First-principles data

With ωB97X-D3(BJ), we obtain for gaseous WOCl4(C2H4)⁺ (doublet, rearranged, cation of: tetrachloro(ethylene)oxotungsten) a minimum Hirshfeld spin population on any Cl atom of 0.00 and a highest Hirshfeld spin population among the chlorine atoms of 0.17.
Calculations on gaseous WF2Cl4⁺ (doublet, cation of: tetrachlorodifluorotungsten) with ωB97X-D3(BJ) yield a minimum Hirshfeld spin population on any Cl atom of 0.00 and a highest Hirshfeld spin population among the chlorine atoms of 0.50.